Calculated properties

| Compound | Symmetry | System | Method | Remark | Result |
|---|---|---|---|---|---|
| Hf2ZrS4Te2 | P3m1 | at 1 GPa | r2SCAN | - | density of states N(E) averaged over approximately E$_{F}$ ± 0.2 eV 0.189 states/eV per atom |
| Sc$_{3}$Ru$_{2}$Cd | P4/mmm, No. 123 | - | PBEsol+SOC | doubtful | density of states N(E) averaged over approximately E$_{F}$ ± 0.2 eV 0.663 states/eV per atom |
| Cu3Au-type VIr$_{3}$ | - | - | SCAN+rVV10 | - | density of states N(E) averaged over approximately E$_{F}$ ± 0.2 eV 0.460 states/eV per atom; mean magnitude of the group velocity on the Fermi surface 5.421 10⁵ m/s |
| In$_{4}$BSb$_{5}$ | Imm2, No. 44 | biaxial ε$_{∥}$ = +0.5%, (001) plane | r2SCAN+D4+SOC | - | density of states N(E) averaged over approximately E$_{F}$ ± 0.2 eV 0.040 states/eV per atom; strain-induced change in total energy 0.348 meV/atom; mean in-plane stress σ$_{∥}$ (positive = tensile) 0.366 GPa |
| Mg2PtSn | P63/mmc | - | r2SCAN | - | density of states N(E) averaged over approximately E$_{F}$ ± 0.2 eV 0.196 states/eV per atom |
| Ir$_{3}$Au | R$\bar{3}$m, No. 166 | under biaxial strain of +2% in the (0001) plane, other dimensions fixed | PBEsol | - | density of states N(E) averaged over approximately E$_{F}$ ± 0.2 eV 0.956 states/eV per atom; mean magnitude of the group velocity on the Fermi surface 5.057 10⁵ m/s; strain-induced change in total energy 26.99 meV/atom; mean in-plane stress σ$_{∥}$ (positive = tensile) 13.72 GPa |
| TiPtPd$_{2}$ | P4/mmm, No. 123 | - | PBEsol | - | density of states N(E) averaged over approximately E$_{F}$ ± 0.2 eV 0.388 states/eV per atom; mean magnitude of the group velocity on the Fermi surface 2.446 10⁵ m/s; G$_{VRH}$ 113.7 GPa; Hill-averaged Young's modulus 292.4 GPa; elastic constant C$_{11}$ 338.6 GPa; elastic constant C$_{12}$ 180.1 GPa |
| SrAgSi | P6$_{3}$/mmc, No. 194 | - | r2SCAN | - | density of states N(E) averaged over approximately E$_{F}$ ± 0.2 eV 0.794 states/eV per atom; direction-averaged Drude plasma frequency 4.688 eV; ħω_p,ab 5.675 eV; intraband plasma frequency ω$_{p}$ (E ∥ c) 1.229 eV; bulk resistivity × MFP, directional mean 14.98 10⁻¹⁶ Ω m²; ρλ figure of merit for basal-plane transport 10.69 10⁻¹⁶ Ω m² |
| CoPd5 | P-62m | +2.25% biaxial strain in the (10-10) plane, other dimensions held | PBEsol | - | density of states N(E) averaged over approximately E$_{F}$ ± 0.2 eV 1.438 states/eV per atom; spin polarisation of the electronic states near the Fermi level -71.58 %; largest atomic spin magnetic moment 2.253 μB; strain-induced change in total energy 18.95 meV/atom; mean in-plane stress σ$_{∥}$ (positive = tensile) 8.985 GPa |
| PbO$_{2}$ | I4$_{1}$/amd, No. 141 | biaxial ε$_{∥}$ = +1.5%, (100) plane | PBEsol | - | density of states N(E) averaged over approximately E$_{F}$ ± 0.2 eV 0.642 states/eV per atom; strain-induced change in total energy 4.191 meV/atom; mean in-plane stress σ$_{∥}$ (positive = tensile) 2.624 GPa |
| Fe$_{7}$Ni | Im$\bar{3}$m, No. 229 | - | r2SCAN | - | density of states N(E) averaged over approximately E$_{F}$ ± 0.2 eV 0.398 states/eV per atom; spin polarisation of the electronic states near the Fermi level -30.52 %; largest atomic spin magnetic moment 2.869 μB |
| RuPdZn2 | P4/mmm | - | HSE06 | - | density of states N(E) averaged over approximately E$_{F}$ ± 0.2 eV 0.686 states/eV per atom; mean magnitude of the group velocity on the Fermi surface 3.792 10⁵ m/s |
| LaAl2Si2 | P-3m1 | on the lattice of MgAl2Si2 | LDA | - | density of states N(E) averaged over approximately E$_{F}$ ± 0.2 eV 0.349 states/eV per atom |
| ReNiB2 | Amm2 | - | HSEsol | - | density of states N(E) averaged over approximately E$_{F}$ ± 0.2 eV 0.203 states/eV per atom; mean magnitude of the group velocity on the Fermi surface 5.451 10⁵ m/s; G$_{VRH}$ 149.5 GPa; Hill-averaged Young's modulus 392.9 GPa; Voigt-Reuss-Hill Poisson ratio ν$_{VRH}$ 0.315; v$_{L}$ (polycrystal) 6.639 km s⁻¹ |
| CaAlIn$_{5}$ | P4/mmm, No. 123 | - | HSE06 | - | density of states N(E) averaged over approximately E$_{F}$ ± 0.2 eV 0.335 states/eV per atom |
| Ru$_{3}$AlNi$_{2}$ | P3m1, No. 156 | - | BEEF-vdW | - | density of states N(E) averaged over approximately E$_{F}$ ± 0.2 eV 0.881 states/eV per atom |